tetragonal ordered CdTe0.5Se0.5 [P-4m2] by PET-MAD-S 1.6+D3(BJ) (machine-learned potential) → enthalpy of mixing ΔH_mix from the F-43m end members CdTe and CdSe 13.51 meV/atom